compound, case, functional, remark, result
"single oxygen vacancy flanked by 2 N that substitute for 2 O, near the interface of amorphous Al2O3 on amorphous InGaZnO4", "0.2 Å deep in a-InGaZnO4, measured from interface 1", TASK, one site in one model; involves a charge at which two N have bonded as N2 or its anion; the defect moves or rebonds away from this site; includes a wider rearrangement of the stack; an unsure charge correction; the same calculation in HSE06 missed its lab check, transition level above valence band of amorphous InGaZnO4 (+3/0) 1.81 eV
O vacancy with added H near the amorphous HfO2/amorphous InGaZnO4 interface, "2.0 Å deep in a-InGaZnO4, measured from interface 2", TASK, one site in one model; a metastable level in HSE06; the passivant doesn't stay bonded at the defect; its depth differs with its charge; the same calculation in HSE06 missed its lab check, transition level above valence band of amorphous InGaZnO4 (+2/+1) 1.37 eV